r²SCAN run on HfZrO4 (Cmmm), interstitial Li atom (Li_{i}) finished: distance from the Li atom to its nearest neighbour, O (charge 0) = 1.87 Å